Simulation summary

When the (110) surface of Ca5Ga2Sb6 (space group Pbam) (ending in Ga over Sb, from the bulk band edges) is calculated with r2SCAN+rVV10, the electron affinity (EA) is 4.42 eV.
When interstitial H in rhombohedral BiI3 (space group R-3) is calculated with r2SCAN+rVV10 with HSE06 band edges (remark: further charges may be stable), the (1-/1+) charge transition level above the VBM is 1.85 eV and the (1-/1+) charge transition level below the CBM is 1.23 eV.
We ran DFT-r2SCAN on a Zr4GeP(001) slab (space group P4/mcc, No. 124) (terminated by half a layer of GeP, with 4 Zr beneath) and found that its directionally averaged tensile surface stress is 1.1 N/m.
We ran r2SCAN with HSE06 band edges on a lanthanum-for-calcium substitution in Hf4CaSr3O12 (space group Pm, No. 6) (remark: further charges may be stable) and found that its N_unpaired (q = +1) is 0.00 and its N_unpaired (q = 0) is 1.
When a beryllium-for-boron substitution in Ba3BO3As (space group P63/mmc, No. 194) (under the most favorable growth conditions for the defect) is calculated with r2SCAN with HSE06 band edges, the formation energy at the VBM for charge state 0 is 1.08 eV and the formation energy at the VBM for charge state -1 is 1.13 eV.
We ran DFT-r2SCAN on a neutral germanium monovacancy in Mn2LaGe2 (space group I4/mmm, No. 139) (at the Ge-rich extreme) and found that its E_form is 2.24 eV.
We ran r2SCAN with HSE06 band edges on an oxygen monovacancy in AuAgO2 (space group P21/c, No. 14) and found that its (1-/0) charge transition level above the VBM is 1.43 eV, its (1-/0) charge transition level below the CBM is 0.38 eV, its (2-/1-) charge transition level above the VBM is 1.78 eV and its (2-/1-) charge transition level below the CBM is 0.03 eV.
When a gallium monovacancy in Al7GaO12 (space group R-3, No. 148) is calculated with r2SCAN with HSE06 band edges, the N_unpaired (q = -2) is 1 and the N_unpaired (q = -3) is 0.00.
We ran r2SCAN with HSE06 band edges on a tin-for-bismuth substitution in Bi2S6O21 (space group P-1, No. 2) (2i site at (0.33, 0.41, 0.72)) and found that its (1-/1+) charge transition level above the VBM is 2.53 eV and its (1-/1+) charge transition level below the CBM is 3.42 eV.
We ran DFT-r2SCAN on a Zn9Ag2Y3(001) slab (space group Immm, No. 71) (Y-terminated, with 2 Zn beneath) and found that its E_surf is 1.35 J/m^2.
When a nickel-for-zinc substitution in ZnCd2S3 (space group Imm2, No. 44) (under the most favorable growth conditions for the defect) is calculated with r2SCAN with HSE06 band edges, the defect formation enthalpy with the Fermi energy at midgap is 0.43 eV.
When PuMg3Rh4 (space group P4/mmm) is calculated with DFT-r2SCAN, the DOS at E_F with SOC is 0.45 per eV per atom.
We ran DFT-r2SCAN on a dilute Mg impurity in Ru2SrP2 (space group I4/mmm, No. 139) (remark: it replaces Sr; with a chemical potential of -2.7 eV for the replaced atom) and found that its solution energy E_sol (elemental solute reference) is -0.04 eV.
When a fluorine-for-oxygen substitution in KAuI4O12 (space group C2, No. 5) (4c site at fractional coordinates (0.03, 0.43, 0.2), chemical potentials from the compound's predicted decomposition products) is calculated with r2SCAN with HSE06 band edges (remark: further charges may be stable), the defect formation enthalpy with the Fermi energy at midgap is 0.35 eV.
When a statistically disordered mixed crystal of Sb0.75Bi0.25Te (space group P-3m1, No. 164) is calculated with r2SCAN+rVV10, the E_f is -0.14 eV atom⁻¹.
We ran r2SCAN with HSE06 band edges on a chlorine-for-oxygen substitution in Mg2Ge3O8 (space group C2/m, No. 12) (4i site at (0.39, 0, 0.6)) (remark: further charges may be stable) and found that its N_unpaired (q = +1) is 0.00 and its N_unpaired (q = 0) is 1.
When USbTe (space group P4/nmm, No. 129) is calculated with r2SCAN+rVV10, the E_f is -0.92 eV atom⁻¹.
When a ScYO2S(100) slab (space group P4mm, No. 99) (terminated by half a layer of YO, with ScOS beneath) is calculated with DFT-r2SCAN, the occupied surface-state energy relative to the VBM is 0.60 eV, the empty surface state depth below E_C is 0.61 eV and the directionally averaged tensile surface stress is 0.5 N/m.
We ran DFT-r2SCAN on a Co3ScSi2(0001) slab (space group P6/mmm, No. 191) (terminated by half a layer of ScSi2, with 3 Co beneath) and found that its E_surf is 2.91 J/m^2.
When Ta2Ca2O7 (space group Fd-3m, No. 227) is calculated with DFT-r2SCAN, the distance between the nearest tantalum and oxygen atoms is 1.97 Å and the distance between the nearest calcium and oxygen atoms is 2.26 Å.
We ran DFT-r2SCAN on a Sr5Ge3(101) slab (space group I4/mcm, No. 140) (Sr-terminated, with Sr and Ge beneath and, on the other side, Sr-terminated, with Ge, Sr, Ge, Sr and Ge beneath) and found that its mean surface excess energy per unit area is 0.71 J/m^2 and its mean surface stress (f_xx + f_yy)/2 (tension positive) is 0.5 N/m.
We ran DFT-HSE06 on a chlorine-for-sulfur substitution in Au2SrS2 (space group I41/amd, No. 141) and found that its (1-/1+) charge transition level above the VBM is 1.34 eV and its (1-/1+) charge transition level below the CBM is 1.08 eV.
We ran r2SCAN+U on a neutral barium monovacancy in Mn2YBaO5 (space group P4/mmm, No. 123) (at the Ba-rich extreme) and found that its E_form is 5.29 eV.
When the yttrium–niobium complex (Y_Zr–Nb_Zr) in monoclinic ZrO2 is calculated with DFT-HSE06, the pair binding energy (positive if bound) for Fermi energy at mid-gap is 0.29 eV, the pair binding energy (positive if bound) for Fermi energy at the conduction band edge is -0.12 eV and the pair binding energy (positive if bound) for neutral pair from neutral constituents is 3.60 eV.